First-principles data

Q: What does PBEsol on HSE06 geometries give for a Si dangling bond (backed by two Si and one O) with added F (charge 0; at the Si/SiO2 interface at the channel's lower face; nearest its centre are Si at 0.8 Å, F at 0.8 Å and O at 2.0 Å) in a stack of HfO2/SiO2/Si(001) stack (model 2) (remark: atoms' shifts narrowly missed their lab check; one small model of the interface)?
A: The initial-state Si 2p binding-energy shift caused by the defect (one atom 3.8 Å from the defect's centre) is 0.03 eV, the initial-state Si 2p binding-energy shift caused by the defect (one atom 3.9 Å from the defect's centre) is 0.02 eV, the initial-state Si 2p binding-energy shift caused by the defect (mean over 2 atoms 4.1 Å from the defect's centre) is 0.01 eV, the initial-state O 1s binding-energy shift caused by the defect (one atom 4.1 Å from the defect's centre) is 0.01 eV, the initial-state O 1s binding-energy shift caused by the defect (one atom 4.2 Å from the defect's centre) is -0.04 eV and the initial-state Si 2p binding-energy shift caused by the defect (mean over 2 atoms 4.3 Å from the defect's centre) is 0.02 eV.

Task: estimate the PBEsol on HSE06 geometries result for an O vacancy with added F (charge +1; 1.0 Å into the amorphous SiO2 from the interface at the Ga face (0001) of GaN; nearest its centre are F at 0.0 Å, Si at 1.7 Å and Ga at 2.1 Å) in a stack of SiO2 on polar GaN surfaces (remark: atoms' shifts narrowly missed their lab check; one small model of the interface).
Answer: initial-state Si 2p binding-energy shift caused by the defect (one atom 3.6 Å from the defect's centre) 0.44 eV, initial-state O 1s binding-energy shift caused by the defect (one atom 3.7 Å from the defect's centre, the lower in value of 2 sorts there) 0.30 eV and initial-state O 1s binding-energy shift caused by the defect (one atom 3.7 Å from the defect's centre, the higher in value of 2 sorts there) 0.48 eV

Task: estimate the PBEsol on HSE06 geometries result for a Si dangling bond (backed by one Ge, one O and one Si) with added Br (charge 0; 0.2 Å into the Si0.75Ge0.25 from the Si0.75Ge0.25/SiO2 interface at the channel's upper face; nearest its centre are Si at 1.1 Å, Br at 1.1 Å and O at 2.4 Å) in a stack of HfO2/SiO2 on Si0.75Ge0.25(001) strained to Si (remark: atoms' shifts narrowly missed their lab check; one small model of the interface; the alloy is an ordered stand-in).
Answer: initial-state Si 2p binding-energy shift caused by the defect (one atom 4.0 Å from the defect's centre, the lower in value of 2 sorts there) 0.04 eV, initial-state Si 2p binding-energy shift caused by the defect (one atom 4.0 Å from the defect's centre, the higher in value of 2 sorts there) 0.13 eV, initial-state Si 2p binding-energy shift caused by the defect (one atom 4.1 Å from the defect's centre) 0.00 eV, initial-state Si 2p binding-energy shift caused by the defect (one atom 4.3 Å from the defect's centre) -0.02 eV and initial-state Ge 2p binding-energy shift caused by the defect (mean over 2 atoms 4.5 Å from the defect's centre) 0.01 eV

Q: What does PBEsol on HSE06 geometries give for a Si vacancy (charge -3; spin moment 1 μB; 5.3 Å into the 4H-SiC from the interface; nearest its centre are C at 2.0 Å, C at 2.0 Å and C at 2.1 Å) in a stack of heterostructure of SiO2 on 4H-SiC with (11-20) substrate orientation (remark: atoms' shifts narrowly missed their lab check; one small model of the interface)?
A: The initial-state Si 2p binding-energy shift caused by the defect (one atom 3.1 Å from the defect's centre, the 2nd highest in value of 3 sorts there) is -1.49 eV, the initial-state Si 2p binding-energy shift caused by the defect (mean over 3 atoms 3.1 Å from the defect's centre, the highest in value of 3 sorts there) is -1.19 eV and the initial-state C 1s binding-energy shift caused by the defect (one atom 3.5 Å from the defect's centre) is -1.21 eV.